polar orthorhombic (Pca21) Hf0.5Zr0.5O2 with La on 6.25% of the cation sites and compensating vacancies on 1.56% of the O sites (+2% biaxially strained (111) film, disorder represented by a single Hf15Zr15La2O63 SQS, concerted polarization flip, polar and spacer layers exchanging roles) was studied in PBEsol (remark: the same calculation in r2SCAN+rVV10 missed its lab check; real films switch at far lower fields), where its forward intrinsic coercive field (maximum-slope estimate from the switching path) equals 6.9 MV/cm and its E_c,int from the path's maximum slope, backward direction equals 4.4 MV/cm.
polar orthorhombic (Pca21) ZrO2 with Sr on 3.12% of the cation sites and compensating vacancies on 1.56% of the O sites ((001) film at +2% biaxial strain, one quasi-random Zr31SrO63 cell, uniform polarization reversal with the polar and spacer layers swapping roles) was studied in r2SCAN+rVV10 (remark: this method missed its lab check; the path passes a structure below both polar states; real films switch at far lower fields), where its forward intrinsic coercive field (maximum-slope estimate from the switching path) equals 21.3 MV/cm and its E_c,int from the path's maximum slope, backward direction equals 13.6 MV/cm.
Within r2SCAN, ferroelectric orthorhombic (Pca2_1) HfO2 with 1.56% uncompensated oxygen vacancies (per O site) ((111) film at +2% biaxial strain, Hf32O63 cell, uniform polarization reversal with the polar and spacer layers swapping roles) (remark: the same calculation in r2SCAN+rVV10 missed its lab check; another path to the same state is lower; real films switch at far lower fields) is found to have a forward intrinsic coercive field (maximum-slope estimate from the switching path) of 12.0 MV/cm and an E_c,int from the path's maximum slope, backward direction of 10.9 MV/cm.
GaN (wurtzite), Ge content 6.25% of cation sites, compensating cation vacancies 2.08% of cation sites (fully relaxed, one Ga44Ge3N48 SQS, uniform switching through the layered hexagonal (P6_3/mmc) structure) was studied in r2SCAN+rVV10 (remark: this method missed its lab check; real films switch at far lower fields), where its forward intrinsic coercive field (maximum-slope estimate from the switching path) equals 38.9 MV/cm and its E_c,int from the path's maximum slope, backward direction equals 38.8 MV/cm.
orthorhombic Pca2_1 HfO2 with Al and Gd on 3.12% and 3.12% of the cation sites and compensating V_O on 1.56% of the O sites (stress-free, one Hf30AlGdO63 SQS, homogeneous ferroelectric reversal, oxygen shifting across the cation planes via the Pbcm phase) was studied in r2SCAN (remark: the same calculation in r2SCAN+rVV10 missed its lab check; real films switch at far lower fields), where its forward intrinsic coercive field (maximum-slope estimate from the switching path) equals 16.3 MV/cm and its E_c,int from the path's maximum slope, backward direction equals 15.9 MV/cm.
Within r2SCAN, polar orthorhombic (Pca21) ZrO2 with Y on 6.25% of the cation sites and compensating vacancies on 1.56% of the O sites ((111)-oriented film at +2% epitaxial strain, biaxial, one Zr30Y2O63 special quasirandom structure, uniform switching through the Pbcm phase, oxygen ions passing through the cation planes) (remark: the same calculation in r2SCAN+rVV10 missed its lab check; real films switch at far lower fields) is found to have a forward intrinsic coercive field (maximum-slope estimate from the switching path) of 17.2 MV/cm and an E_c,int from the path's maximum slope, backward direction of 15.9 MV/cm.
wurtzite-structure GaN with 16.7% of its cation sites occupied by Sc (-1% biaxially strained (0001) film, disorder represented by a single Ga40Sc8N48 SQS, concerted polarization flip through the flat-layered hexagonal structure) was studied in PBEsol (remark: the same calculation in r2SCAN+rVV10 missed its lab check; real films switch at far lower fields), where its forward intrinsic coercive field (maximum-slope estimate from the switching path) equals 37.6 MV/cm and its E_c,int from the path's maximum slope, backward direction equals 37.9 MV/cm.
wurtzite-structure Al0.83Sc0.17N with 12.5% of its cation sites occupied by Lu (fully relaxed, one Al34Sc8Lu6N48 SQS, uniform switching through the layered hexagonal (P6_3/mmc) structure) was studied in r2SCAN (remark: the same calculation in r2SCAN+rVV10 missed its lab check; real films switch at far lower fields), where its forward intrinsic coercive field (maximum-slope estimate from the switching path) equals 17.5 MV/cm and its E_c,int from the path's maximum slope, backward direction equals 18.8 MV/cm.
Within r2SCAN+rVV10, polar orthorhombic ZrO2 (space group 29) with a cation-site Sn fraction of 3.12% (stress-free, one Zr31SnO64 SQS, homogeneous ferroelectric reversal, oxygen shifting across the cation planes via the Pbcm phase) (remark: this method missed its lab check; real films switch at far lower fields) is found to have a forward intrinsic coercive field (maximum-slope estimate from the switching path) of 13.5 MV/cm and an E_c,int from the path's maximum slope, backward direction of 13.5 MV/cm.
Pca2₁ HfO2 with 6.25% Al on cation sites and 3.12% F on anion sites (zero stress, single Hf30Al2O62F2 SQS cell, homogeneous polarization switching with polar and spacer layers interchanged) was studied in r2SCAN+rVV10 (remark: this method missed its lab check; real films switch at far lower fields), where its forward intrinsic coercive field (maximum-slope estimate from the switching path) equals 12.9 MV/cm and its E_c,int from the path's maximum slope, backward direction equals 9.9 MV/cm.
polar orthorhombic Hf0.5Zr0.5O2 (space group 29) with a cation-site Ce fraction of 6.25% ((111) film, -1% biaxial strain, Hf15Zr15Ce2O64 SQS cell, homogeneous polarization switching via the tetragonal phase) was studied in r2SCAN+rVV10 (remark: this method missed its lab check; real films switch at far lower fields), where its forward intrinsic coercive field (maximum-slope estimate from the switching path) equals 11.2 MV/cm and its E_c,int from the path's maximum slope, backward direction equals 12.0 MV/cm.
wurtzite AlN with Zn on 8.33% of the cation sites and O on 8.33% of the anion sites (stress-free, one quasi-random Al44Zn4N44O4 cell, uniform polarization reversal through the layered hexagonal structure) was studied in PBEsol (remark: the same calculation in r2SCAN+rVV10 missed its lab check; real films switch at far lower fields), where its forward intrinsic coercive field (maximum-slope estimate from the switching path) equals 27.3 MV/cm and its E_c,int from the path's maximum slope, backward direction equals 26.2 MV/cm.
Within r2SCAN+rVV10, polar orthorhombic (Pca21) HfO2 with Ti on 9.38% of the cation sites (stress-free, one quasi-random Hf29Ti3O64 cell, uniform polarization reversal with oxygen crossing the cation planes, through Pbcm) (remark: this method missed its lab check; real films switch at far lower fields) is found to have a forward intrinsic coercive field (maximum-slope estimate from the switching path) of 15.8 MV/cm and an E_c,int from the path's maximum slope, backward direction of 15.9 MV/cm.
Pca2₁ Hf0.5Zr0.5O2 with 6.25% Gd on cation sites and 3.12% F on anion sites (stress-free, one Hf15Zr15Gd2O62F2 SQS, homogeneous ferroelectric reversal, oxygen shifting across the cation planes via the Pbcm phase) was studied in r2SCAN+rVV10 (remark: this method missed its lab check; real films switch at far lower fields), where its forward intrinsic coercive field (maximum-slope estimate from the switching path) equals 15.0 MV/cm and its E_c,int from the path's maximum slope, backward direction equals 14.9 MV/cm.
wurtzite-structure GaN with 50% of its cation sites occupied by Sc (-3% biaxially strained (0001) film, disorder represented by a single Ga24Sc24N48 SQS, concerted polarization flip through the flat-layered hexagonal structure) was studied in LDA (remark: the same calculation in r2SCAN+rVV10 missed its lab check; real films switch at far lower fields), where its forward intrinsic coercive field (maximum-slope estimate from the switching path) equals 29.1 MV/cm and its E_c,int from the path's maximum slope, backward direction equals 28.5 MV/cm.
Within PBEsol, wurtzite-structure AlN with 41.7% of its cation sites occupied by Er (fully relaxed, one Al28Er20N48 SQS, uniform switching through the layered hexagonal (P6_3/mmc) structure) (remark: the same calculation in r2SCAN+rVV10 missed its lab check; real films switch at far lower fields) is found to have a forward intrinsic coercive field (maximum-slope estimate from the switching path) of 12.6 MV/cm and an E_c,int from the path's maximum slope, backward direction of 15.1 MV/cm.
Within LDA, polar orthorhombic (Pca21) ZrO2 with Sc on 6.25% of the cation sites and compensating vacancies on 1.56% of the O sites ((001) film at -3% biaxial strain, one quasi-random Zr30Sc2O63 cell, uniform polarization reversal with the polar and spacer layers swapping roles) (remark: the same calculation in r2SCAN+rVV10 missed its lab check; real films switch at far lower fields) is found to have a forward intrinsic coercive field (maximum-slope estimate from the switching path) of 13.6 MV/cm and an E_c,int from the path's maximum slope, backward direction of 11.8 MV/cm.
polar orthorhombic (Pca21) Hf0.5Zr0.5O2 with Sc on 6.25% of the cation sites and compensating vacancies on 1.56% of the O sites ((111)-oriented film at +1% epitaxial strain, biaxial, one Hf15Zr15Sc2O63 special quasirandom structure, uniform switching through the Pbcm phase, oxygen ions passing through the cation planes) was studied in r2SCAN (remark: the same calculation in r2SCAN+rVV10 missed its lab check; real films switch at far lower fields), where its forward intrinsic coercive field (maximum-slope estimate from the switching path) equals 17.9 MV/cm and its E_c,int from the path's maximum slope, backward direction equals 17.7 MV/cm.
Within r2SCAN, wurtzite-structure AlN with 27.1% of its cation sites occupied by Sc (0% biaxially strained (0001) film, disorder represented by a single Al35Sc13N48 SQS, concerted polarization flip through the flat-layered hexagonal structure) (remark: the same calculation in r2SCAN+rVV10 missed its lab check; real films switch at far lower fields) is found to have a forward intrinsic coercive field (maximum-slope estimate from the switching path) of 26.9 MV/cm and an E_c,int from the path's maximum slope, backward direction of 26.5 MV/cm.
Within r2SCAN+rVV10, orthorhombic Pca2_1 ZrO2 with Al and Sc on 3.12% and 3.12% of the cation sites and compensating V_O on 1.56% of the O sites (zero stress, one Zr30AlScO63 SQS supercell, coherent switching path through the t-phase) (remark: this method missed its lab check; real films switch at far lower fields) is found to have a forward intrinsic coercive field (maximum-slope estimate from the switching path) of 7.7 MV/cm and an E_c,int from the path's maximum slope, backward direction of 5.1 MV/cm.
polar orthorhombic HfO2 (space group 29) with a cation-site Ce fraction of 25% (stress-free, one Hf24Ce8O64 SQS, homogeneous ferroelectric reversal, oxygen shifting across the cation planes via the Pbcm phase) was studied in r2SCAN (remark: the same calculation in r2SCAN+rVV10 missed its lab check; real films switch at far lower fields), where its forward intrinsic coercive field (maximum-slope estimate from the switching path) equals 15.3 MV/cm and its E_c,int from the path's maximum slope, backward direction equals 15.0 MV/cm.
Within r2SCAN, polar orthorhombic HfO2 (space group 29) with a cation-site Ce fraction of 12.5% (stress-free, one Hf28Ce4O64 SQS, homogeneous ferroelectric reversal, oxygen shifting across the cation planes via the Pbcm phase) (remark: the same calculation in r2SCAN+rVV10 missed its lab check; real films switch at far lower fields) is found to have a forward intrinsic coercive field (maximum-slope estimate from the switching path) of 16.8 MV/cm and an E_c,int from the path's maximum slope, backward direction of 16.7 MV/cm.
Within r2SCAN+rVV10, polar orthorhombic (Pca21) HfO2 with Sc on 3.12% of the cation sites and Ta on 3.12% of the cation sites (stress-free, one quasi-random Hf30ScTaO64 cell, uniform polarization reversal with oxygen crossing the cation planes, through Pbcm) (remark: this method missed its lab check; real films switch at far lower fields) is found to have a forward intrinsic coercive field (maximum-slope estimate from the switching path) of 17.5 MV/cm and an E_c,int from the path's maximum slope, backward direction of 17.5 MV/cm.
wurtzite-structure GaN with 16.7% of its cation sites occupied by Gd (fully relaxed, one Ga40Gd8N48 SQS, uniform switching through the layered hexagonal (P6_3/mmc) structure) was studied in r2SCAN (remark: the same calculation in r2SCAN+rVV10 missed its lab check; real films switch at far lower fields), where its forward intrinsic coercive field (maximum-slope estimate from the switching path) equals 30.5 MV/cm and its E_c,int from the path's maximum slope, backward direction equals 30.0 MV/cm.